r2SCAN+rVV10 run on GaAlN2 (R3m, no. 160) finished: calculated minimum direct band gap = 3.170 eV
GGA-PBEsol run on La2O3 (C2/m, no. 12), Cl incorporated on the O sublattice (Cl_O) (12-fold site), -4.5% biaxial strain in the (11-20) plane, 1/15 doping finished: ΔE_sub = 3.67 eV
GGA-PBEsol run on CdCl2(001) slab (Pnnm, no. 58), 7.8 Å slab finished: surface energy per unit area = 0.23 J/m²
GGA-PBEsol run on TaNbAl6 (C2/m, no. 12) finished: shortest nearest-neighbor distance = 2.701 Å
GGA-PBE run on Hf4Ta2In5 (C2/c) finished: calculated density = 11.43 g cm⁻³, mean NN distance = 2.937 Å, unit-cell edge length a = 9.670 Å, cell parameter along the b axis = 16.92 Å, lattice parameter c = 5.857 Å, β angle of the conventional unit cell = 90.38 degrees
GGA-PBE run on tetragonal ZrO2(100) slab, 9.1 Å slab finished: IP = 5.08 eV
HSE06@PBE run on Pb6S5Se(10-10) slab (P-3m1, no. 164), 7.4 Å slab finished: calculated bandgap energy = 1.55 eV
GGA-PBE run on zinc-blende InSb (F-43m), (110) surface, 9.4 Å film finished: IP = 4.57 eV [observed: ionisation energy 4.77 eV (single crystal, (110) face, 300 K, p-type, 5e14 cm-3, photoelectric emission)]